Calculated properties

| Formula | Space group | System | Functional | Remark | Result |
|---|---|---|---|---|---|
| GaCo3Fe2 | C2/m | - | DFT-PBEsol | - | magnetization M 1.58 μB per atom |
| LiNbO2 | P63/mmc | Re substituting for Nb, 1 in 8 | PBEsol+SOC | doubtful | total magnetization of the cell 0.209 Bohr magnetons; largest atomic spin magnetic moment 0.040 Bohr magnetons |